Compound & Space group & Method & Formation energy [eV per atom] \\
\hline
HgZnSe2 & Cm & GGA-PBEsol & -0.4 \\
MgZrRu₄ & F-43m & MACE-MPA-0 (machine-learned potential) & -0.1 \\
KRhTe₂ & R-3m & LAK & -0.7 \\
TaTiZn₄ & Pmmm & HSE06 & -0.1 \\